Calculated properties

Compound & Symmetry & System & Method & Remark & Result \\
\hline
clean ruthenium (0001) surface & - & reaction Ru(C6H6)(chd) → C12H13Ru* + H* (by C-H scission; Ru(C6H6)(chd) = (benzene)(1,3-cyclohexadiene)ruthenium) at a full inhibitor layer of acetylacetone (enol) (bound by Hacac → C5H7O2* + ½ H2; 2.5 per nm²), 1.57 nm² cell, gas at 10 Pa & transition-state theory on rev-vdW-DF2//r²SCAN+rVV10 & not checked against measurements; an unconfirmed saddle; assumes that the H is carried off; the inhibitors move aside, over an unknown barrier; with estimated vibrations & lg(r_net / s⁻¹) per site, competing pathways excluded, T = 150 °C -4.2; lg(r_net / s⁻¹) per site, competing pathways excluded, T = 250 °C -3.6; lg(r_net / s⁻¹) per site, competing pathways excluded, T = 350 °C -3.2 \\
Cu(100) + 15.8 Br/nm² (adsorbed on the bare surface) & - & 1.01 nm² cell & r²SCAN+rVV10 & a rebuilt layer, which a real surface needn't reach; from a provisional projection & average Br–Cu ICOHP of added Br bonded to 3 Cu -1.50 eV; average covalent bond order ICOBI between Br and Cu for newly added Br bonded to 3 Cu 0.22 \\
Sr and Si co-doped wurtzite AlN (12.5% and 12.5% of cation sites, respectively) & - & stress-free, one quasi-random Al36Sr6Si6N48 cell & r2SCAN & not checked against measurements & unit-cell parameter a 3.192 Å; cell length c 5.118 Å \\
SiH3(NMe2) adsorbed on Si(100)-(2×1), with one H on each dimer atom & - & coverage 0.85 per nm², intact & HSE06-D3//r²SCAN+rVV10 & not checked against measurements & adsorption energy, defined as E(adsorbate/surface) − E(surface) − E(free adsorbate) -0.49 eV \\
amorphous InZnO_x (In/Zn = 1/1) & - & Zn atom (bonded to 4 O at 1.90 to 2.27 Å), defect-free, quenched sample 1 & r2SCAN & such values missed their lab check; a learned potential made the glass & ⁶⁷Zn NQCC (C_Q) 33.1 MHz; EFG asymmetry parameter η 0.35 \\
pristine monoclinic HfO2(-111) & - & one impact of a neutral 35 eV Ar atom, incident along the normal, aimed at a point 0.1 Å from the middle of the widest gap between the top atoms, on a line that passes 0.30 Å from O 2.0 Å below the top and 1.78 Å from Hf 1.5 Å below the top, slab at 0 K, depths below the host's highest atom, negative above it & r²SCAN molecular dynamics & one trajectory, not a mean & E_kin,proj(t = 1 fs) 35.04 eV; E_kin,proj(t = 6 fs) 34.99 eV; E_kin,proj(t = 11 fs) 34.61 eV; E_kin,proj(t = 16.1 fs) 33.22 eV; E_kin,proj(t = 21.3 fs) 28.73 eV; E_kin,proj(t = 27.4 fs) 15.41 eV \\
F occupying the oxygen site in amorphous 1:2:1 In-Ga-Zn oxide & - & at an O site originally bonded to Zn at 1.87 Å, Zn at 1.91 Å, In at 1.99 Å, Fermi level at the conduction band minimum, against ½F2 and ½O2 & HSE06 (relaxed in HSE06) & a learned potential made the glass; not checked against measurements; one site in one model & formation energy at charge +1 -0.52 eV \\
the gas-phase dissociative electron attachment e⁻ + GaMeBr2 → GaBr2 + CH3⁻ & - & - & ωB97M-V//ωB97X-D3(BJ) & not checked against measurements & thermochemical threshold Eth(0 K) 3.05 eV \\
4H-SiC & P63mc & F on C's site next to interstitial F, 4H polytype, charge +1, spin 1/2, on the quasi-cubic site of C, about C1 symmetry, nucleus: Si with 1 F at 1.80 Å and 3 C at 1.83 to 1.85 Å, 3.63 Å from the atom with the most spin & PBEsol on HSE06 geometries & probably depends on the cell's size; the isotropic part lacks core polarization & isotropic HFCC of ²⁹Si -29.2 MHz; anisotropic ²⁹Si hyperfine constant b (A∥ = a + 2b) -16.6 MHz \\
rock salt MgO & - & Pt replacing Mg, in its lowest form at each charge & r2SCAN & not checked against measurements & isotropic elastic dipole in charge state +2 with the Fermi level at the VBM (positive for lattice expansion) 5.7 eV \\
Si2W & I4/mmm, No. 139 & In replacing Si, rich limits set by the pure elements or spontaneous vacancies, ignoring other compounds & PBEsol on r²SCAN geometries & not checked against measurements; may not be converged with the cell's size & solution energy of In under W-rich conditions, relative to bulk In 1.77 eV; solution energy of In under Si-rich conditions, relative to bulk In 2.44 eV \\
Nb at the coincidence interface of Mo(110) with Ti-terminated TiN(111) & - & substituting on the most open Mo site, one solute atom per 0.98 nm², matched at 14:13 surface cells, rotated by 0.8°, TiN strained by 0.2% and -2.7% & r2SCAN & not checked against measurements; an idealized interface, with no sites tried inside the TiN & E_seg relative to a substitutional site in bulk Mo (negative if bound) 0.16 eV \\
unsupported (001) nanosheet comprising 2 cationic layers of orthorhombic Pca21-ZrO2 & - & polar axis c, with 2 H2O taken up on each face per 27 Å² cell, faces named by its polarization as cut & r²SCAN on r²SCAN+rVV10 geometries & not checked against measurements & E(parent bulk) − E(monoclinic P21/c bulk) 50.0 meV per cation \\
the reaction Ni(CH2CHCH2)Cp(g) + 2 SiH3N(CH3)2(g) → NiSi2(s) + 2 CH3NCH2(g) + 4 C2H2(g) + 5 H2(g) & - & - & CCSD(T) with measured sublimation enthalpies and rev-vdW-DF2's formation energy of the solid & - & ΔHr at 298 K 8.57 eV \\
otherwise clean 2×1 surface of fully strained Si0.5Ge0.5(001) on Si, in-plane strain −2.0% & - & reaction SiH2Cl* → SiHCl* + H* (decomposition of an adsorbed fragment; the group's H moves to a surface Si atom that is two bonds from its site, and its Si atom bonds to a surface Ge atom that is two bonds from its site) at the two atoms of one dimer (Si-SiH2Cl and Si-Cl), 2.36 nm² cell & r²SCAN+rVV10 & one random arrangement of the alloy; the saddle may be that of another motion & ZPE correction to the barrier -0.04 eV \\
a-Si3N4 surface bearing 4.3 NH2 groups and 4.3 NH groups per nm² & - & full inhibitor layer of ethanol (bound by EtOH → C2H5O* + H*, opening a bond of the surface), 1.16 nm² cell, 1.7 molecules per nm² & r²SCAN+rVV10 & one more molecule would fit; one patch of a glass that a learned potential made; sensitive to the site; the slab has a lower form; this layer may not form & slab highest occupied molecular orbital (HOMO) energy, E − E_vac -4.45 eV; lowest unoccupied level of the slab relative to vacuum -0.59 eV \\